Pt7Rh5 (C2/m, monoclinic), Pd on the Pt site (PdPt) (next to 6 Pt and 6 Rh), 1/21 substitution / PET-MAD-S 1.6 (machine-learned potential) / substitutional energy 0.09 eV
AgInPdZn (F-43m, cubic), Ni on the Zn site (NiZn), 1/8 substitution / DFT-PBEsol (remark: doubtful) / substitutional energy 0.51 eV
Cu2O4Zn (R3m, rhombohedral), Ga on the Zn site (GaZn) (6-fold site), 1/4 substitution / SOGGA (remark: doubtful: it includes the strain energy of another functional's geometry) / substitutional energy -2.29 eV
2H-niobium disulfide, Se on the Nb site (SeNb), 1/8 substitution / r2SCAN+D3(BJ) / substitutional energy 4.99 eV